Simulation summary

Compound	Symmetry	Method	Result
Ta5Mo	P-1	r2SCAN-L	density of states within about 0.4 eV of the Fermi energy 1.109 states/eV per atom
Hf4RhAg	P4/mmm	DFT-LDA	density of states within about 0.4 eV of the Fermi energy 0.580 states/eV per atom
ZrTi5N6	P-3m1	hybrid DFT (HSE06)	density of states within about 0.4 eV of the Fermi energy 0.331 states/eV per atom
C15 TaCo2	Fd-3m	revTPSS	density of states within about 0.4 eV of the Fermi energy 1.352 states/eV per atom; spin polarisation near the Fermi level -14.18 %; largest local magnetic moment (spin contribution) 0.355 Bohr magnetons
Pt4NiPd3Si4	I-42m	DFT (r2SCAN)	density of states within about 0.4 eV of the Fermi energy 0.164 states/eV per atom; highest Gamma-point phonon wavenumber of the calculated cell 462.4 cm-1; energy of mixing ΔE_mix (reference states: PtNiSi and PtPdSi, both in space group P4/nmm) 10.35 meV/atom
NbWMoFe	Imm2	DFT (r2SCAN)	density of states within about 0.4 eV of the Fermi energy 0.705 states/eV per atom; spin polarisation near the Fermi level 21.78 %; highest Gamma-point phonon wavenumber of the calculated cell 251.6 cm-1; largest local magnetic moment (spin contribution) 2.428 Bohr magnetons
Ni2CrS4	I-42m	DFT (r2SCAN)	density of states within about 0.4 eV of the Fermi energy 0.764 states/eV per atom
LaCo2Sb2	Fmmm	DFT (r2SCAN)	density of states within about 0.4 eV of the Fermi energy 0.467 states/eV per atom; spin polarisation near the Fermi level -17.97 %; highest Gamma-point phonon wavenumber of the calculated cell 245.8 cm-1; largest local magnetic moment (spin contribution) 1.092 Bohr magnetons
Sc3ZnAl2	P4/mmm	DFT-LDA	density of states within about 0.4 eV of the Fermi energy 0.610 states/eV per atom
FeIr2	P-3m1	DFT (PBEsol)	density of states within about 0.4 eV of the Fermi energy 1.075 states/eV per atom; spin polarisation near the Fermi level 0.24 %; largest local magnetic moment (spin contribution) 2.359 Bohr magnetons
HfRu2Al	R-3m	DFT-LDA	density of states within about 0.4 eV of the Fermi energy 0.812 states/eV per atom
Hf2PTe2	C2/m	rev-vdW-DF2	density of states within about 0.4 eV of the Fermi energy 0.330 states/eV per atom